Computed values

crystal & space group & theory & remark & energy of mixing from CaTlI3 and MgTlI3 in the P21/m structure [meV/atom] \\
\hline
CaMgTl2I6 & Pm & DFT-HSE06 & doubtful: it includes the strain energy of another functional's geometry & 6.156 \\